{"compound": "Pt5/Ru(0001)", "system": "energetically preferred flat adsorption geometry", "method": "r2SCAN+rVV10", "shortest Pt-Pt distance in the cluster [angstrom]": 2.65, "distance to the nearest surface Ru atom [angstrom]": 2.56, "sum of the Bader charges of the cluster atoms [e]": -1.41, "sum of the Hirshfeld spin moments of the cluster atoms [μ_B]": 0.0, "energy to detach the cluster from the support with its shape held frozen (positive if bound) [eV]": 16.18}
{"compound": "a 3-atom Pt cluster on bare wurtzite ZnO(10-10)", "system": "lowest heaped or upright form", "method": "r2SCAN+rVV10", "shortest Pt-Pt distance in the cluster [angstrom]": 2.37, "distance to the nearest surface O atom [angstrom]": 2.04, "sum of the Bader charges of the cluster atoms [e]": -0.07, "sum of the Hirshfeld spin moments of the cluster atoms [μ_B]": 1.9, "energy to detach the cluster from the support with its shape held frozen (positive if bound) [eV]": 5.63}
{"compound": "a 3-atom Pt cluster on bare tetragonal W2N(001), of the β-Mo2N type", "system": "lowest heaped or upright form", "method": "DFT (PBEsol)", "remark": "the surface is metastable, as it has a lower form", "shortest Pt-Pt distance in the cluster [angstrom]": 2.47, "distance to the nearest surface N atom [angstrom]": 2.13, "sum of the Bader charges of the cluster atoms [e]": -0.83, "sum of the Hirshfeld spin moments of the cluster atoms [μ_B]": 0.0, "energy to detach the cluster from the support with its shape held frozen (positive if bound) [eV]": 8.28}
{"compound": "a 4-atom Pt cluster on bare β-Mo2N(001)", "system": "lowest flat-lying form", "method": "DFT (PBEsol)", "shortest Pt-Pt distance in the cluster [angstrom]": 2.69, "distance to the nearest surface N atom [angstrom]": 2.11, "sum of the Bader charges of the cluster atoms [e]": -2.21, "sum of the Hirshfeld spin moments of the cluster atoms [μ_B]": 0.0, "energy to detach the cluster from the support with its shape held frozen (positive if bound) [eV]": 16.99}
{"compound": "cluster of 6 Pt atoms on the bare monoclinic HfO2(-111) surface", "system": "energetically preferred flat adsorption geometry", "method": "r2SCAN+rVV10", "remark": "the flat form isn't level", "shortest Pt-Pt distance in the cluster [angstrom]": 2.48, "distance to the nearest surface O atom [angstrom]": 2.04, "sum of the Bader charges of the cluster atoms [e]": -0.29, "sum of the Hirshfeld spin moments of the cluster atoms [μ_B]": 1.7, "energy to detach the cluster from the support with its shape held frozen (positive if bound) [eV]": 7.58}
{"compound": "Pt2 cluster adsorbed on clean TaC(100)", "system": "lowest-energy 3D or upright configuration", "method": "r2SCAN+rVV10", "shortest Pt-Pt distance in the cluster [angstrom]": 2.33, "distance to the nearest surface C atom [angstrom]": 1.98, "sum of the Bader charges of the cluster atoms [e]": -0.86, "sum of the Hirshfeld spin moments of the cluster atoms [μ_B]": 0.0, "energy to detach the cluster from the support with its shape held frozen (positive if bound) [eV]": 5.30}
{"compound": "Pt_3/c-TaN(100) (clean surface, distorted cubic substrate)", "system": "lowest-energy 3D or upright configuration", "method": "DFT (PBEsol)", "remark": "a soft, vacancy-free slab, unlike the real crystal", "shortest Pt-Pt distance in the cluster [angstrom]": 2.47, "distance to the nearest surface N atom [angstrom]": 2.01, "sum of the Bader charges of the cluster atoms [e]": -1.08, "sum of the Hirshfeld spin moments of the cluster atoms [μ_B]": 0.0, "energy to detach the cluster from the support with its shape held frozen (positive if bound) [eV]": 8.28}
{"compound": "5-atom Pt cluster adsorbed on Si(111) whose top Si atoms each carry one CH3", "system": "energetically preferred flat adsorption geometry", "method": "r2SCAN+rVV10", "remark": "the flat form may be barely stable, or a saddle", "shortest Pt-Pt distance in the cluster [angstrom]": 2.43, "distance to the nearest surface H atom [angstrom]": 2.57, "sum of the Bader charges of the cluster atoms [e]": -0.19, "sum of the Hirshfeld spin moments of the cluster atoms [μ_B]": 2.4, "energy to detach the cluster from the support with its shape held frozen (positive if bound) [eV]": 1.00}